Computed values

Compound; Symmetry; Method; Result
chalcopyrite silver gallium telluride; -; r²SCAN+rVV10; "elastic constant (C11) 65.6 GPa; elastic constant (C12) 41.4 GPa; elastic constant (C13) 42.5 GPa; elastic constant (C33) 60.9 GPa; elastic constant (C44) 23.7 GPa; elastic constant (C66) 24.7 GPa"
NiCo2Se6; C2/m; r²SCAN+rVV10; "states at the Fermi level per eV per atom of its element (Ni 3d) 0.20; states at the Fermi level per eV per atom of its element (Co 3d) 0.50; states at the Fermi level per eV per atom of its element (Se 4p) 0.41"